DFT results

With r²SCAN, we obtain for tetragonal IrOsEuSi2 (I-4m2) a magnetic moment at the Eu site of 6.67 μB and a magnetic moment at the Os site of -0.04 μB.

Calculations on orthorhombic MgAg2TeS4 (Imma) with r²SCAN yield a minimum magnesium–sulfur bond distance d_min of 2.62 Å, a minimum tellurium–sulfur bond distance d_min of 2.67 Å and a minimum silver–sulfur bond distance d_min of 2.71 Å.

With HSE06, we obtain for orthorhombic In2PrCl5 (Pnma) (remark: 4f levels left out) a computed band gap of 3.16 eV.

Calculations on orthorhombic Pd3CaBa2O6 (Fmmm) with r²SCAN yield a second-order elastic constant C11 of 143 GPa, a second-order elastic constant C12 of 47.8 GPa, a second-order elastic constant C13 of 82.3 GPa, a second-order elastic constant C22 of 144 GPa, a second-order elastic constant C23 of 45.1 GPa and a second-order elastic constant C33 of 144 GPa.

Calculations on monoclinic Ir2Ni5Fe5 (C2/m) with r²SCAN yield a magnetic moment at the Ir site of 0.58 μB.

Calculations on monoclinic VTiAc2O6 (P21/c) with r²SCAN+U yield a mean atomic volume of 12.9 Å3/atom.

With r²SCAN, we obtain for triclinic Pt7Ni4 (P-1) a resistivity–mean free path product along the worst axis of 13.2 ×10⁻¹⁶ Ω m² and a degree of spin polarization of the current of 31 %.

Calculations on monoclinic Fe2NaFrCl8 (C2/m) with r²SCAN+U+rVV10 yield a magnetic moment per atom of 0.00 μB per atom.